Calculations on Cu on Al's site in alpha-Al2O3 [R-3c] (charge -2, Cu relaxed off the site, no free-carrier scattering, 1e20 defects/cm³, averaged over directions) with HSE06 (partly with r²SCAN force constants) + T-matrix and Boltzmann transport (remark: the same calculation in r2SCAN missed its lab check on dopants that give free carriers; the defect's scattering is probably a little low; may not be converged in the phonon mesh) yield a phononic thermal conductivity kph at 200 K of 43.4 W m-1 K-1, a phononic thermal conductivity kph at 400 K of 20.4 W m-1 K-1 and a phononic thermal conductivity kph at 600 K of 14.1 W m-1 K-1.
With RPBE on rescaled r²SCAN geometries, we obtain for TiAl [P4/mmm] a bulk DOS at the Fermi level of 0.905 states/(eV atom).
Calculations on silicon dioxide [P3₁21] (α-quartz structure, uniaxial tension along [0001], all other stress components relaxed) with DFT (r2SCAN) (remark: past the first instability in r2SCAN) yield a true stress in tension at 47.5% strain of 82.6 GPa.
With r²SCAN ΔSCF, we obtain for a metal with a share of the trapped electrons at interstitial H (charge -1; with two electrons trapped on metals) in melt-quenched amorphous InGaZnO₄ (quench rate 270 K/ps) (remark: not checked against measurements; a learned potential made the glass; without the cell's charged background, about 0.2 eV higher per unit of positive charge; some sites include a lasting rearrangement of the glass; most sites are probably less stable than at charge +1) a mean Ga 2p core-level binding-energy shift over 8 Ga sites (relative to the Ga mean in the defect-free film) of -0.31 eV, a minimum Ga 2p core-level binding-energy shift over 8 Ga sites (relative to the Ga mean in the defect-free film) of -0.71 eV and a highest Ga 2p core-level shift among 8 Ga sites, relative to the mean Ga 2p binding energy of the defect-free film of 0.07 eV.
With DFT (r2SCAN), we obtain for Ru impurity in the Σ5 (001) twist GB of bcc Mo (replacing the least crowded molybdenum atom, one solute atom for every 0.99 nm²) (remark: this method missed its lab check) an energy of the segregated solute minus that of the solute on a substitutional site in bulk Mo of -0.64 eV.
Calculations on the reaction BuPO3H2 → O2P(OH)Bu* + H* (by O-H scission; BuPO3H2 = butylphosphonic acid) on a-TiO₂ slab with 4.1 surface OH per nm² (1.46 nm² surface unit cell) with rev-vdW-DF2//r²SCAN+rVV10 (remark: not checked against measurements; one patch of a glass that a learned potential made) yield a final-state energy with products adsorbed, relative to reactants at infinite separation of -2.07 eV.
Calculations on O-covered Cu(111) at a coverage of 13.7 O atoms/nm², starting from the clean surface (surface unit cell of 0.66 nm²) with r²SCAN+rVV10 (remark: a rebuilt layer, which a real surface needn't reach) yield an average Bader atomic charge before the modification, for lifted surface Cu bonded to 2 of the added O of -0.03 e, a mean Bader charge after the modification, lifted surface Cu bonded to 2 O of the added atoms of 0.65 e, a mean Cu–Cu back-bond length before modification (intact bonds, lifted surface Cu bonded to 2 added O) of 2.518 Å and an average length of the intact Cu–Cu back bonds after surface modification, for a lifted surface Cu bonded to 2 added O of 2.701 Å.
With scalar-relativistic r²SCAN, we obtain for a single gas-phase pair of neutral C and In atoms (lowest electronic state found, positive when In carries the partial positive charge) an electric dipole moment at an internuclear distance of 1 Å of 0.25 D, an electric dipole moment at an internuclear distance of 1.1 Å of 0.84 D, an electric dipole moment at an internuclear distance of 1.2 Å of 1.35 D, an electric dipole moment at an internuclear distance of 1.3 Å of 1.80 D, an electric dipole moment at an internuclear distance of 1.4 Å of 2.18 D and an electric dipole moment at an internuclear distance of 1.5 Å of 2.48 D.
With r²SCAN on r²SCAN+rVV10 geometries, we obtain for a Si atom (in SiH2; bonded to 2 H, and to 2 Si and Ti of the surface) of reacted SiH2Cl2 (split into SiH2 (on Si and Ti) and 2 × Cl (on Ti)) on clean C54-TiSi₂(001) (θ = 0.64 nm⁻²) (remark: the thin slab distorts; the surface is metastable, as it has a lower form; other products may be lower) a ground-state Bader charge of Si of 0.90 e, a final-state partial charge on Si from Bader analysis, including the charge of the core hole of -0.29 e and a gain in QTAIM electron population of the adsorbate due to the core hole (exaggerates the charge transfer) of 1.57.
With r²SCAN+rVV10, we obtain for a (001) superlattice of perovskite SrTiO3 and SrZrO3 (1 and 1 cation planes in turn, stress-free, space group Pc, pseudocubic axes a ≤ b) (remark: not checked against measurements) a lattice constant a of 4.001 Å, a unit cell parameter b of 4.001 Å, a lattice parameter c of 4.015 Å, a V/f.u. of 64.28 Å3, an average cation–anion–cation bond angle between linked octahedra of 163.2 deg and a maximum absolute deviation of the lattice angles α, β, γ from 90° of 0.1 deg.
Calculations on an O atom (bonded to 3 In and 1 Zn; 3.50 Å from the defect) at interstitial H (charge +1; as a hydroxyl; nearest metals In at 2.5 Å, In at 2.7 Å, In at 2.7 Å, Zn at 2.8 Å and Zn at 3.0 Å) in amorphous indium gallium zinc oxide with an atomic ratio of In:Ga:Zn = 5:1:6 with DFT (r2SCAN) (remark: such values missed their lab check; a learned potential made the glass) yield a ¹⁷O quadrupole coupling C_Q (eQV_zz/h) of 2.25 MHz and a quadrupole asymmetry parameter η of 0.24.
Calculations on interstitial H near the interface of monoclinic HfO2(001) on amorphous SiO2 (0.9 Å into the amorphous SiO2 from interface 1, bonded to 1 O at charge +1, bonded to 1 Si at charge -1, Fermi level at the VBM of monoclinic HfO2, against H2 molecules) with HISS (remark: one site in one model; the H stays a proton, with its electrons on the stack's own atoms; not checked against measurements) yield a ΔEf, charge state 0 of 2.31 eV.